Calculations on tetragonal copper manganese arsenide (P4/nmm, No. 129) with DFT-r2SCAN yield an absorption cross section per unit volume of a small sphere in water from 400 to 700 nm of 12 μm²/μm³ and an absorption cross section per unit volume of a small sphere in water from 700 to 1350 nm of 3.3 μm²/μm³.
With DFT-r2SCAN, we obtain for YbGa4 (I4/mmm) an absorption cross section per unit volume of a small sphere in water from 400 to 700 nm of 9.3 μm²/μm³ and an absorption cross section per unit volume of a small sphere in water from 700 to 1350 nm of 4.3 μm²/μm³.
Calculations on SrMg3Ag2 intermetallic (P6/mmm, No. 191) with DFT-r2SCAN yield an absorption cross section per unit volume of a small sphere in water from 400 to 700 nm of 25 μm²/μm³ and an absorption cross section per unit volume of a small sphere in water from 700 to 1350 nm of 2.7 μm²/μm³.
Calculations on Tm2Zn17 intermetallic (R-3m, No. 166) with DFT-r2SCAN yield an absorption cross section per unit volume of a small sphere in water from 400 to 700 nm of 8.7 μm²/μm³ and an absorption cross section per unit volume of a small sphere in water from 700 to 1350 nm of 4.2 μm²/μm³.
Calculations on Ba2Ir2Ge2B (C2/m, No. 12) with DFT-r2SCAN yield an absorption cross section per unit volume of a small sphere in water from 400 to 700 nm of 15 μm²/μm³ and an absorption cross section per unit volume of a small sphere in water from 700 to 1350 nm of 7.6 μm²/μm³.
Calculations on thallium lead bismuth selenide (Tl3Pb2BiSe6) (C2/m, No. 12) with r²SCAN+rVV10 yield an absorption cross section per unit volume of a small sphere in water from 400 to 700 nm of 9.1 μm²/μm³ and an absorption cross section per unit volume of a small sphere in water from 700 to 1350 nm of 7.8 μm²/μm³.
With DFT-r2SCAN, we obtain for Y2Mg3Pd4 intermetallic (P-3m1, No. 164) an absorption cross section per unit volume of a small sphere in water from 400 to 700 nm of 32 μm²/μm³ and an absorption cross section per unit volume of a small sphere in water from 700 to 1350 nm of 5.0 μm²/μm³.
Calculations on Ga2GePo (I-42d, No. 122) with r²SCAN+rVV10 yield an absorption cross section per unit volume of a small sphere in water from 400 to 700 nm of 9.0 μm²/μm³ and an absorption cross section per unit volume of a small sphere in water from 700 to 1350 nm of 1.6 μm²/μm³.
Calculations on ZrRhPdCu intermetallic (F-43m, No. 216) with DFT-r2SCAN yield an absorption cross section per unit volume of a small sphere in water from 400 to 700 nm of 13 μm²/μm³ and an absorption cross section per unit volume of a small sphere in water from 700 to 1350 nm of 4.9 μm²/μm³.
With DFT-r2SCAN, we obtain for Y4AgGa3 intermetallic (P4/mmm, No. 123) an absorption cross section per unit volume of a small sphere in water from 400 to 700 nm of 15 μm²/μm³ and an absorption cross section per unit volume of a small sphere in water from 700 to 1350 nm of 3.8 μm²/μm³.
With DFT-r2SCAN, we obtain for nickel antimonide (Ni5Sb) (Cmmm, No. 65) an absorption cross section per unit volume of a small sphere in water from 400 to 700 nm of 20 μm²/μm³ and an absorption cross section per unit volume of a small sphere in water from 700 to 1350 nm of 4.3 μm²/μm³.
With DFT-r2SCAN, we obtain for ZrZnIn intermetallic (C2/m, No. 12) an absorption cross section per unit volume of a small sphere in water from 400 to 700 nm of 15 μm²/μm³ and an absorption cross section per unit volume of a small sphere in water from 700 to 1350 nm of 6.3 μm²/μm³.
With DFT-r2SCAN, we obtain for Sc3Ru2Cd intermetallic (P4/mmm, No. 123) an absorption cross section per unit volume of a small sphere in water from 400 to 700 nm of 16 μm²/μm³ and an absorption cross section per unit volume of a small sphere in water from 700 to 1350 nm of 8.5 μm²/μm³.
Calculations on niobium iridium antimonide (Nb6IrSb) (Pm-3, No. 200) with DFT-r2SCAN yield an absorption cross section per unit volume of a small sphere in water from 400 to 700 nm of 10 μm²/μm³ and an absorption cross section per unit volume of a small sphere in water from 700 to 1350 nm of 2.6 μm²/μm³.
Calculations on Y6Ge2PTe3 (C2/m) with r²SCAN+rVV10 yield an absorption cross section per unit volume of a small sphere in water from 400 to 700 nm of 13 μm²/μm³ and an absorption cross section per unit volume of a small sphere in water from 700 to 1350 nm of 4.4 μm²/μm³.
Calculations on dysprosium rhodium silicide (DyRh2Si2) (I4/mmm, No. 139) with DFT-r2SCAN yield an absorption cross section per unit volume of a small sphere in water from 400 to 700 nm of 22 μm²/μm³ and an absorption cross section per unit volume of a small sphere in water from 700 to 1350 nm of 4.8 μm²/μm³.
With DFT-r2SCAN, we obtain for strontium calcium palladium arsenide (SrCaPd2As2) (P-3m1, No. 164) an absorption cross section per unit volume of a small sphere in water from 400 to 700 nm of 26 μm²/μm³ and an absorption cross section per unit volume of a small sphere in water from 700 to 1350 nm of 8.2 μm²/μm³.
With DFT-r2SCAN, we obtain for RuPt4 intermetallic (R-3m, No. 166) an absorption cross section per unit volume of a small sphere in water from 400 to 700 nm of 8.9 μm²/μm³ and an absorption cross section per unit volume of a small sphere in water from 700 to 1350 nm of 1.5 μm²/μm³.
Calculations on Nb3Cu3C (Fd-3m) with DFT-r2SCAN yield an absorption cross section per unit volume of a small sphere in water from 400 to 700 nm of 14 μm²/μm³ and an absorption cross section per unit volume of a small sphere in water from 700 to 1350 nm of 4.9 μm²/μm³.
Calculations on Ca2Ag2Au3 intermetallic (C2/m, No. 12) with DFT-r2SCAN yield an absorption cross section per unit volume of a small sphere in water from 400 to 700 nm of 34 μm²/μm³ and an absorption cross section per unit volume of a small sphere in water from 700 to 1350 nm of 4.6 μm²/μm³.
Calculations on calcium scandium indium oxide (Ca2ScInO) (P4/mmm, No. 123) with DFT-r2SCAN yield an absorption cross section per unit volume of a small sphere in water from 400 to 700 nm of 21 μm²/μm³ and an absorption cross section per unit volume of a small sphere in water from 700 to 1350 nm of 4.9 μm²/μm³.
Calculations on SrCoZn3 intermetallic (Pm-3m, No. 221) with DFT-r2SCAN yield an absorption cross section per unit volume of a small sphere in water from 400 to 700 nm of 19 μm²/μm³ and an absorption cross section per unit volume of a small sphere in water from 700 to 1350 nm of 6.3 μm²/μm³.
Calculations on BaSrIn2Sn2 intermetallic (P6_3/mmc, No. 194) with DFT-r2SCAN yield an absorption cross section per unit volume of a small sphere in water from 400 to 700 nm of 13 μm²/μm³ and an absorption cross section per unit volume of a small sphere in water from 700 to 1350 nm of 2.5 μm²/μm³.
With DFT-r2SCAN, we obtain for NiCuBi2 intermetallic (P-3m1, No. 164) an absorption cross section per unit volume of a small sphere in water from 400 to 700 nm of 13 μm²/μm³ and an absorption cross section per unit volume of a small sphere in water from 700 to 1350 nm of 3.0 μm²/μm³.
Calculations on SrCa3Pd (Pmn21) with r²SCAN+rVV10 yield an absorption cross section per unit volume of a small sphere in water from 400 to 700 nm of 70 μm²/μm³ and an absorption cross section per unit volume of a small sphere in water from 700 to 1350 nm of 5.3 μm²/μm³.
With DFT-r2SCAN, we obtain for Ta4W3 intermetallic (I4/mmm, No. 139) an absorption cross section per unit volume of a small sphere in water from 400 to 700 nm of 12 μm²/μm³ and an absorption cross section per unit volume of a small sphere in water from 700 to 1350 nm of 5.5 μm²/μm³.
Calculations on SrPtAuGa2 (P4/nmm) with DFT-r2SCAN yield an absorption cross section per unit volume of a small sphere in water from 400 to 700 nm of 25 μm²/μm³ and an absorption cross section per unit volume of a small sphere in water from 700 to 1350 nm of 4.5 μm²/μm³.
With DFT-r2SCAN, we obtain for Ta2Pt3Zn intermetallic (P4/mmm, No. 123) an absorption cross section per unit volume of a small sphere in water from 400 to 700 nm of 14 μm²/μm³ and an absorption cross section per unit volume of a small sphere in water from 700 to 1350 nm of 3.9 μm²/μm³.
With DFT-r2SCAN, we obtain for zirconium arsenide (Zr4As3) (I-43d, No. 220) an absorption cross section per unit volume of a small sphere in water from 400 to 700 nm of 18 μm²/μm³ and an absorption cross section per unit volume of a small sphere in water from 700 to 1350 nm of 4.6 μm²/μm³.
With DFT-r2SCAN, we obtain for tantalum niobium nitride (TaNb3N) (P2/m, No. 10) an absorption cross section per unit volume of a small sphere in water from 400 to 700 nm of 12 μm²/μm³ and an absorption cross section per unit volume of a small sphere in water from 700 to 1350 nm of 3.9 μm²/μm³.
With DFT-r2SCAN, we obtain for copper silicide (Cu3Si2) (R-3m, No. 166) an absorption cross section per unit volume of a small sphere in water from 400 to 700 nm of 9.3 μm²/μm³ and an absorption cross section per unit volume of a small sphere in water from 700 to 1350 nm of 3.2 μm²/μm³.
With DFT-r2SCAN, we obtain for La4Pd2Cu5 intermetallic (P2/m, No. 10) an absorption cross section per unit volume of a small sphere in water from 400 to 700 nm of 20 μm²/μm³ and an absorption cross section per unit volume of a small sphere in water from 700 to 1350 nm of 5.9 μm²/μm³.